Calculated properties

Compound, Symmetry, Case, Theory, Remark, Result
Y3Al5O12 garnet, -, Zr replacing Y, HSE06 hybrid DFT, -, zero-phonon line for hole capture in charge state 0 4.95 eV; Franck–Condon relaxation energy on hole trapping by the 0 charge state 0.99 eV; average phonon energy for hole capture in charge state 0 74 meV; lower limit on the Huang–Rhys factor for hole capture by a center of charge 0 13.4; classical barrier for nonradiative hole capture in charge state 0 3.96 eV; photoluminescence peak energy for radiative recombination of a valence-band hole with the defect in charge state 0 3.96 eV
zirconium dioxide (ZrO2), "P42/nmc, tetragonal", B replacing O, r2SCAN with HSE06 band edges, further charges may be stable, zero-phonon line for hole capture in charge state +2 4.58 eV; Franck–Condon relaxation energy on hole trapping by the +2 charge state 1.24 eV; average phonon energy for hole capture in charge state +2 68 meV; classical barrier for nonradiative hole capture in charge state +2 2.25 eV; photoluminescence peak energy for radiative recombination of a valence-band hole with the defect in charge state +2 3.34 eV; emission FWHM at 300 K for hole capture in charge state +2 0.74 eV
wurtzite-stannite Cu2MgSiSe4, -, "Al replacing Mg, under the most favorable growth conditions for the defect", r2SCAN with HSE06 band edges, -, formation energy at the VBM for charge state +1 -0.08 eV; formation energy at the VBM for charge state 0 1.78 eV; formation energy at the VBM for charge state -1 3.82 eV
gallium(III) phosphide (GaP), -, "migration of the As interstitial, q=-1", RPA+ on HSE06's orbitals, -, energy barrier for migration in three dimensions 1.05 eV
ZrCuGeAs, "P4/nmm, tetragonal", "(001)-oriented surface, 2 Cu termination above As", r2SCAN meta-GGA, -, electron work function 4.78 eV
CePt4In, "F-43m, cubic", "(100)-oriented surface, half a layer of Ce termination above 2 Pt", r2SCAN meta-GGA, -, outward relaxation of surface Ce atoms relative to the slab center -0.38 angstrom
HfGe2F8, "C2/m, monoclinic", "(001)-oriented surface, Ge termination above F", r2SCAN+rVV10, -, γ_surf 0.12 J m⁻²
ordered In0.75Al0.25P, "P-43m, cubic", P interstitial, r2SCAN with HSE06 band edges, -, no. of unpaired e⁻ (charge +3) 0.00; no. of unpaired e⁻ (charge +1) 0.00; no. of unpaired e⁻ (charge 0) 1; no. of unpaired e⁻ (charge -1) 0.00